First-principles data

Within BEEF-vdW, lead replacing indium in YTl₂InBr₆ (yttrium thallium indium bromide) (space group R3) (1 in 4) is found to have a calculated width of the largest electronic gap close to EF of 1.459 eV and a calculated energy of the lowest unoccupied state relative to the highest occupied state of 0.858 eV. S substituting for O (site 2 of 3) in K6Fe2O5 (space group Cm) (1 in 10) was studied in r2SCAN0, where its calculated width of the largest electronic gap close to EF equals 3.595 eV, its calculated energy of the lowest unoccupied state relative to the highest occupied state equals 3.595 eV, its net spin magnetisation per cell equals 0.000 μ_B and its maximum atom-resolved spin moment equals 3.510 μ_B.